{"formula": "BCa3N3", "sg": "P4/mmm", "xc": "SevenNet-l3i5 (machine-learned potential)", "remark": "without LO-TO splitting", "highest zone-center phonon [cm-1]": 1725}